* Cd3MgSn4O8, 2D form: MACE-MPA-0+D3(BJ) (machine-learned potential) energy of formation -1.22 eV per atom
* rhombohedral GeBi2Te4 (R3m), 2D form, 2L: r2SCAN (remark: doubtful: the k-points may have missed a band edge, or a crossing of bands) ionization potential 4.35 eV
* (100) tetragonal PbSbO2Br surface (I4mm), film thickness 3.9 Å: PBE surface energy 0.22 J/m²
* monoclinic Sn2GeSe6 (C2/m), 2D form, 1-layer: HSE06 calculated smallest direct gap 1.057 eV